According to r²SCAN, Cl trapped at a vacancy of Al in Ni3Al (space group Pm-3m) (Cl next to 12 Ni) (remark: run without spin, though r2SCAN would give the crystal moments) has a Cl vibrational energy ħω (lowest of three modes, frozen host lattice) of 19 meV, an energy quantum of the second-highest of the three localised chlorine vibrations with the host held fixed of 19 meV and a highest of the three localised-mode energies of chlorine (frozen host) of 21 meV.
According to r²SCAN, a Cl interstitial (Cl$_\text{i}$) in Al$_3$Sc (space group Pm$\bar{3}$m, no. 221) (preferred site, Cl with 4 Al and 2 Sc as neighbors, host Al displaced from regular lattice positions) has a Cl vibrational energy ħω (lowest of three modes, frozen host lattice) of 16 meV, an energy quantum of the second-highest of the three localised chlorine vibrations with the host held fixed of 26 meV and a highest of the three localised-mode energies of chlorine (frozen host) of 38 meV.
According to r²SCAN, diffusion of interstitial Cl in NiSi (space group Pnma, no. 62) (in its stable configuration Cl displaces Si and occupies its site, at the highest-energy transition state for 3D diffusion, Cl coordinated by 3 Ni and 2 Si, host Si off its regular sites) has a lower Cl vibrational frequency ħω normal to the jump path in a rigid host lattice of 25 meV and a higher vibrational energy ħω of Cl perpendicular to the migration path (host atoms fixed) of 46 meV.
At the r²SCAN level, interstitial Cl in Rh (space group Fm-3m) (most stable site, Cl next to 6 Rh) shows a Cl vibrational energy ħω (lowest of three modes, frozen host lattice) of 50 meV, an energy quantum of the second-highest of the three localised chlorine vibrations with the host held fixed of 50 meV and a highest of the three localised-mode energies of chlorine (frozen host) of 50 meV.
According to r²SCAN, a Cl interstitial (Cl$_\text{i}$) in Cu (space group Fm$\bar{3}$m, no. 225) (lowest-energy site, Cl coordinated by 6 Cu) has a Cl vibrational energy ħω (lowest of three modes, frozen host lattice) of 35 meV, an energy quantum of the second-highest of the three localised chlorine vibrations with the host held fixed of 35 meV and a highest of the three localised-mode energies of chlorine (frozen host) of 37 meV.
At the r²SCAN level, a Cl interstitial (Cl$_\text{i}$) in NTi (space group Fm$\bar{3}$m, no. 225) (alternative low-energy site, Cl kicks out a host N atom and occupies its site, coordinated by 6 Ti and 10 N, 0.13 Å from the nearest ideal N position, with host N displaced off-lattice) shows a Cl vibrational energy ħω (lowest of three modes, frozen host lattice) of 38 meV, an energy quantum of the second-highest of the three localised chlorine vibrations with the host held fixed of 43 meV and a highest of the three localised-mode energies of chlorine (frozen host) of 45 meV.
According to r²SCAN, diffusion of interstitial Cl in Ta (space group Im$\bar{3}$m, no. 229) (rate-limiting transition state for 3D diffusion, Cl adjacent to 8 Ta) has a lower Cl vibrational frequency ħω normal to the jump path in a rigid host lattice of 52 meV and a higher vibrational energy ħω of Cl perpendicular to the migration path (host atoms fixed) of 52 meV.
At the r²SCAN level, a Cl interstitial (Cl$_\text{i}$) in RuSi (space group Pm$\bar{3}$m, no. 221) (most favorable position, Cl surrounded by 2 Si and 4 Ru atoms) shows a Cl vibrational energy ħω (lowest of three modes, frozen host lattice) of 34 meV, an energy quantum of the second-highest of the three localised chlorine vibrations with the host held fixed of 34 meV and a highest of the three localised-mode energies of chlorine (frozen host) of 46 meV.